First-principles data

trigonal SnSiGe₂ [P3m1, No. 156], under 1.5 GPa by DFT-LDA => density of electronic states g(E) within roughly 0.2 eV on either side of the Fermi level 0.066 states/eV per atom
tetragonal HfWO₅ [I4mm, No. 107], under 3 GPa by DFT (PBE) => volumetric strain -2.306 %
L12 ScAl₃ by PET-OMat-S (machine-learned potential) => K0 83 GPa; vs experimental value: bulk modulus = 99 GPa (L1_2, 298 K)
MgPbZr2S6 [Pmm2], -1% biaxial strain in the (100) plane by DFT (PBEsol) (remark: doubtful: the cells may differ in a second way, such as a distortion that only some of them made, so their differences needn't come from the stated change) => average volume per atom 26.8 A^3/atom